DFT (PBEsol) run on Th₃Cs₂Te₆ (C2/m) finished: K0 = 24 GPa
r²SCAN+rVV10 run on ZnMgSe₂ (Pmn2₁), (010) facet finished: E_vac − E_VBM = 6.44 eV
r2SCAN meta-GGA run on Ag2HgGeTeSe3 (Cm), (110) surface finished: surface formation energy = 0.24 J/m2
r2SCAN meta-GGA run on HgRb₂F₄ (I4/mmm), (001) facet finished: surface formation energy = 0.22 J/m2